OH-covered m-HfO2(-111) (terminal hydroxyls: 2.3 nm⁻², bridging hydroxyls: 2.3 nm⁻²), reaction MoCl5 → MoCl4* + Cl*, 10 Pa gas pressure, 1.31 nm² cell
functional: transition-state theory on rev-vdW-DF2//r2SCAN+rVV10
remark: this method missed its lab check on sticking probabilities; a higher saddle may lie on the way; an unconfirmed saddle; from a constrained structure, not a true saddle; other bonds change too; the saddle covers only part of the step; the saddle may be that of another motion
log10 of the reverse rate constant in s⁻¹ (250 °C): 6.4